Calculated properties

formula  symmetry  functional  polycrystalline longitudinal sound velocity [km s⁻¹]  shear sound speed (polycrystalline) [km s⁻¹]  Debye temperature Θ$_D$ from the average sound velocity [K]
MnFeNiAl  F$\bar{4}$3m  MACE-MPA-0 (machine-learned potential)  6.161  3.367  490.2